DFT results

Q: What does PBE give for ZnNa<sub>2</sub>O<sub>2</sub> (P2<sub>1</sub>/c, No. 14)?
A: The average distance from the O site to its first coordination shell is 2.016 Å.